r2SCAN predicts that an O atom (bonded to 3 In and 1 Zn; to 3 In without the defect; 2.91 Å from the defect) at an O vacancy (charge 0; the missing O was bonded to 1 In, 1 Ga and 1 Zn; nearest metals Zn at 2.2 Å, In at 2.2 Å, Ga at 2.6 Å, Zn at 3.2 Å and Zn at 3.3 Å) in amorphous InGaZnO4 of low density (5.53 g/cm³) (remark: such values missed their lab check; a learned potential made the glass; it may ionize in a larger cell) has a ¹⁷O C_Q of 3.18 MHz and a quadrupolar asymmetry of 0.76.